formula; symmetry; functional; result
Fe6GaAl; P4/mmm; r2SCAN + SOC; "magnetic anisotropy constant 0.24 MJ/m³; magnetic anisotropy energy 0.024 meV per magnetic atom; magnetic anisotropy field 0.34 T; magnetic hardness parameter 0.31; bound on the energy product 381 kJ/m³; spin magnetisation 1.74 T"
CoGe₂; C2/m, #12; r2SCAN; "elastic constant (C11) 260 GPa; elastic constant (C12) 122 GPa; elastic constant (C13) 78.9 GPa; elastic constant (C22) 159 GPa; elastic constant (C23) 112 GPa; elastic constant (C33) 206 GPa"
SnPdIrSc; F4̄3m, #216; r2SCAN; states at the Fermi level 0.59 per eV per atom
Ga₃Ni₂Y₂; C2/m, #12; r2SCAN; "shear modulus 45.6 GPa; Young's modulus 119 GPa; Poisson ratio 0.30; density 6.84 g/cm³; hydrostatic bulk modulus 99.6 GPa; universal anisotropy index 0.84"